Crystal	Symmetry	System	Functional	Directional harmonic mean hole mass ⟨1/m_h*⟩⁻¹ [m_e]
SnPS3	R-3	isolated sheet, 1 ML	r2SCAN+rVV10	0.475